Simulation summary

formula; symmetry; method; result
CsMnBi; P4/nmm; r2SCAN+rVV10; "cesium electric field gradient (Vzz) -0.24 ×10²¹ V/m²; asymmetry parameter η of the Cs EFG tensor 0.00; magnitude of the Cs quadrupole coupling constant 0.020 MHz; highest-frequency Cs NQR line 0.004 MHz; manganese electric field gradient (Vzz) 1.53 ×10²¹ V/m²; asymmetry parameter η of the Mn EFG tensor 0.00"
Zr3NiRhAuZn3; P-6; r2SCAN meta-GGA; "zirconium electric field gradient (Vzz) 3.16 ×10²¹ V/m²; asymmetry parameter η of the Zr EFG tensor 0.64; magnitude of the Zr quadrupole coupling constant 13.5 MHz; highest-frequency Zr NQR line 3.78 MHz; nickel electric field gradient (Vzz) 6.01 ×10²¹ V/m²; asymmetry parameter η of the Ni EFG tensor 0.00"
NaLiTl2Cl4; Imma; r2SCAN+rVV10; "sodium electric field gradient (Vzz) -0.59 ×10²¹ V/m²; asymmetry parameter η of the Na EFG tensor 0.18; magnitude of the Na quadrupole coupling constant 1.48 MHz; highest-frequency Na NQR line 0.746 MHz; lithium electric field gradient (Vzz) -0.049 ×10²¹ V/m²; asymmetry parameter η of the Li EFG tensor 0.39"
Ba2Pt6GaSi; R-3m; r2SCAN meta-GGA; "barium electric field gradient (Vzz) -7.64 ×10²¹ V/m²; asymmetry parameter η of the Ba EFG tensor 0.00; magnitude of the Ba quadrupole coupling constant 43.6 MHz; highest-frequency Ba NQR line 21.8 MHz; gallium electric field gradient (Vzz) -12.2 ×10²¹ V/m²; asymmetry parameter η of the Ga EFG tensor 0.00"